First-principles data

At the r2SCAN level, tetragonal V2FePtN (space group P4/mmm) shows an electric field gradient (EFG) V_zz at nitrogen nuclei of 2.92 ×10²¹ V/m², a η_Q(N) of 0.00, a magnitude of the N quadrupole coupling constant of 1.44 MHz and a highest nuclear quadrupole resonance frequency of nitrogen of 1.08 MHz.
According to r²SCAN shifted to the HSE06 gap with spin–orbit coupling, rhombohedral Li2HfI6 (space group R-3) has a n(0) of 2.21, an ε_inf of 4.87, a real refractive index (589 nm) of 2.37, an optical birefringence (λ → ∞) of 0.015, a birefringence value (Δn) at λ = 589 nm of 0.015 and a threshold energy for direct absorption of 1 per micrometer of 2.76 eV.